According to HSE06 ΔSCF, an O atom (bonded to 2 Si at 1.60 to 1.67 Å with an angle of 137°; 1.6 Å from the defect's centre; 0.2 Å into the Si from the Si/SiO2 interface at the channel's upper face) at a Si dangling bond (backed by two Si and one O) (charge +1; 1.0 Å into the Si from the Si/SiO2 interface at the channel's upper face) in a stack of Si(001) channel with Al-doped HfO$_2$/SiO$_2$ as gate dielectric (remark: atoms' shifts narrowly missed their lab check; one small model of the interface; includes this model's interface dipole) has an O 1s BE shift vs. the mean BE inside defect-free a-SiO$_2$ on the channel's top surface of -0.26 eV.
According to DFT-r2SCAN, Mo (molybdenum) [Im-3m, #229] (uniaxial tension along [100] superimposed on a constant hydrostatic pressure of 8 GPa, other stress components relaxed, stress and strain relative to the hydrostatic state) has a transverse strain along [010] at 1% tensile strain of -0.3 %, a transverse strain along [010] at 2.5% tensile strain of -0.6 %, a transverse strain along [010] at 5% tensile strain of -1.2 %, a transverse strain along [010] at 7.5% tensile strain of -1.9 %, a transverse strain along [010] at 10% tensile strain of -2.5 % and a transverse strain along [010] at 12.5% tensile strain of -3.3 %.
At the CCSD(T)//ωB97X-D3(BJ) level, the gas-phase dissociation Cu(OEt) → Cu + OEt (remark: not checked against measurements; a structure keeps a stray imaginary mode) shows a BDE(0 K) of 2.73 eV.
At the PBE0-D3(BJ) level, gaseous ReEt(CO)5 shows a magnitude of the dipole moment of 0.32 D, a HOMO energy level of -7.38 eV, a calculated HOMO-LUMO energy gap of 5.61 eV, a zero-point vibrational correction of 283.5 kJ mol⁻¹, a standard molar entropy S°_m(298 K) of 525 J/(mol K) and a harmonic frequency of the mode with the highest IR intensity of 2109 cm⁻¹.
According to DFT-PBEsol, F$_{\mathrm{O}}$ in tetragonal germania (in the q = +1 charge state) has a separation between the fluorine atom and each of its 2 nearest germanium atoms of 2.03 angstrom, a radial force constant k$_r$ between F and each of its 2 nearest Ge neighbours of 1.3 eV/Å², a d(F–Ge) for the 3rd nearest Ge atom of 2.08 angstrom, a k$_{stretch}$(F–Ge) for the 3rd nearest Ge of -0.5 eV/Å², a nearest-neighbor F–O distance of 2.42 angstrom and a bond-stretching force constant k between F and its nearest O neighbor of 5.2 eV/Å².
At the ωB97M-V//r2SCAN+rVV10 level, the reaction N-H* + Hf(NO3)4 → N-Hf(NO3)3* + HNO3 on β-Si$_3$N$_4$(0001) surface with OH and NH densities of 6.0 and 6.0 nm⁻², respectively (1.50 nm² periodic slab model) (remark: r2SCAN+rVV10 missed its lab check on barriers; includes a surface proton's move; other bonds change too; the slab has a lower form) shows an activation energy from the adsorbed state of 2.62 eV.
At the DFT-PBEsol level, diffusion of the interstitial C along the (112)[1-10] symmetric tilt grain boundary in C11b WSi2 (remark: not checked against measurements) shows a diffusion barrier along [1-10] of 1.82 eV, a diffusion barrier along [11-1] of 1.52 eV, an excess migration barrier over bulk for the easiest direction of 0.60 eV and a migration barrier in the easiest direction minus the bulk's, plus the segregation energy of -1.71 eV.
At the DFT-HSE06 level, Re$_{\mathrm{i}}$ in Si (silicon) (net magnetization 0 μB (q = +1), 1 μB (q = 0)) (remark: such values missed their lab check) shows a Franck–Condon shift d$_{FC}$ in charge state +1, from the geometry of charge state 0 of 0.02 eV, a Huang–Rhys factor for lattice relaxation after the charge-state change 0 → +1, evaluated in charge state +1 of 0.72, a ħΩ (charge +1, +1/0 configuration coordinate) of 30 meV, a Franck–Condon shift d$_{FC}$ in charge state 0, from the geometry of charge state +1 of 0.02 eV, a Huang–Rhys factor for lattice relaxation after the charge-state change +1 → 0, evaluated in charge state 0 of 0.71 and a ħΩ (charge 0, +1/0 configuration coordinate) of 30 meV.
According to DFT-r2SCAN, an O atom (bonded to 1 In, 1 Ga and 2 Zn; 3.04 Å from the defect) at an O vacancy (charge +2; the missing O was bonded to 2 In, 1 Ga and 1 Zn; nearest metals In at 2.4 Å, In at 2.5 Å, Zn at 2.5 Å, Ga at 2.9 Å and Ga at 3.4 Å) in a-InGaZnO$_4$ model prepared by cooling at 3 K/ps (remark: such values missed their lab check; a learned potential made the glass) has a nuclear quadrupole coupling constant C_Q of ¹⁷O of 4.06 MHz and an asymmetry parameter η of the electric field gradient tensor of 0.33.
At the optB88-vdW//rev-vdW-DF2 level, the reaction Rh(acac)(CO)2* → Rh(CH3C(O)CHC(CH2)O)(CO)2* + H* on Rh(211) (acac: acetylacetonate) (remark: the same calculation in rev-vdW-DF2 missed its lab check) shows a reaction barrier measured from the adsorbed reactant of 0.67 eV and an E$_a$,app (from the gas-phase reactant) of -3.40 eV.
At the ωB97M-V//ωB97X-D3(BJ) level, the gas-phase ion-pair formation e⁻ + Sn(allyl)Cl3 → SnCl3⁻ + allyl⁺ + e⁻ (remark: not checked against measurements) shows a thermodynamic energy threshold E$_{thr}$ at 0 K of 6.16 eV.
At the HSE06-D3//r2SCAN+rVV10 level, Si2Cl6 adsorbed on Si0.5Ge0.5(100)-(2×1), with one Cl on each dimer atom (coverage 0.82 per nm², intact) (remark: not checked against measurements; one random arrangement of the alloy) shows an E$_{slab}$+ads − E$_{slab}$ − E$_{ads}$,free of -0.52 eV.
At the HSE06 (partly with r2SCAN force constants) + T-matrix and Boltzmann transport level, S on O's site in monoclinic HfO2 [P21/c] (threefold O site, neutral, S relaxed off the site, 1e20 defects/cm³, axes a < b < c) (remark: the same calculation in r2SCAN missed its lab check; the host's anharmonic force constants fit less well than usual) shows a lattice thermal conductivity along the a axis at 300 K of 11.3 W/(m·K), a κ$_L$ along b at 300 K of 12.0 W/(m·K) and a κ$_{ph}$ (⊥ ab, T = 300 K) of 9.66 W/(m·K).
At the r2SCAN-D4//ωB97X-D3(BJ) level, the gas-phase addition MoO2Br2 + HI → MoO(OH)Br2I (remark: not checked against measurements; part of the path wasn't followed, so the barrier may be higher) shows a singlet TS enthalpy relative to isolated reactants (T = 298 K) of 45.9 kJ mol⁻¹.
At the B3LYP-D4/C-PCM level, the first intermediate in the aqueous cleavage of the In-O bond of [In(OH)3-OSi(OH)3]⁻ (a cluster model of a silicate of In) by HCl (3 further explicit waters, etchant at 1 mol/L, its parts already together, a path on which the metal first binds the new group; at this point: with the bond whole and a new group other than water on the metal) shows an In–O(leaving group) distance of 2.078 angstrom, a new-bond length d(In–Cl) of 2.522 angstrom and a ∠(new ligand–central atom–leaving group) of 97 °.
According to r2SCAN+rVV10//rev-vdW-DF2, HI adsorbed on Si-terminated Mo5Si3(110) (remark: the same calculation in rev-vdW-DF2 missed its lab check on binding energies; some starts fell apart, so it may be short-lived) has a harmonic ΔG$_{ads}$ at 200 °C, 10 Pa of 0.55 eV, a harmonic ΔG$_{ads}$ at 300 °C, 10 Pa of 0.77 eV and a harmonic ΔG$_{ads}$ at 400 °C, 10 Pa of 1.00 eV.